Simulation summary

Crystal; Space group; Case; Method; Magnetic moment per atom [μ_B/atom]
Nb1 Rh1; -; film, in (101) orientation,, about 11 Å thick, with V for the outermost Nb; hybrid DFT (HSE06); 0.4
(100) Co2 Mo2 W1 surface; I4mm, No. 107; 10.8 Å film; DFT (PBEsol); 0.2